Simulation summary

In experiments on CsK2Sb (cubic, AlCu2Mn type, Fm-3m), the band gap is 1.0 eV (p-type). Within DFT-HSE06, bialkali antimonide CsK₂Sb (110) (6.0 Å thick film) is found to have a calculated band-gap energy of 0.56 eV.

Within PET-OMat-S (machine-learned potential), ZrAuGa [F4̄3m] is found to have a longitudinal wave velocity of the polycrystalline aggregate of 4.406 km/s, a transverse elastic wave velocity in the polycrystal of 2.248 km/s and an elastic Debye temperature θD of 272.4 K.

Within N12, a neutral missing Ir atom (VIr) (site 3 of 3) in ordered YIr₂Ge₁.₅Si₀.₅ [P4̄m2] (30-atom supercell) is found to have a DOS within ~0.4 eV of EF of 0.448 states/eV per atom.

Within DFT-PBEsol, the (100) surface of Ag7Cu2 [P-1] (14.4 Å film) (remark: doubtful: a label or description may not fit the structure that was computed) is found to have a work function φ of 4.30 eV.

Within r2SCAN+rVV10, Mo substituting for Ti in ZrTi2Te6 [P-31m] (1 in 6) is found to have a unit cell dimension a of 6.622 Å, a cell length c of 6.699 Å, an average nearest-neighbor distance at the 6-coordinate dopant site of 2.786 Å and a lattice volume change on a per-atom basis of -1.400 %.

V4GaGe [P4/mmm] was studied in DFT-r2SCAN, where its cell volume per atom equals 13.6 Å³ per atom.

Ga-site Si (SiGa) (site 1 of 2) in AgAuGa₂Se₄ [I4̄] (1 of 10 replaced) was studied in r2SCAN+rVV10, where its substitution energy E_sub equals 1.77 eV.

Zr₂S₃ [C2/m] was studied in DFT (LDA), where its calculated band-gap energy equals 0.00 eV.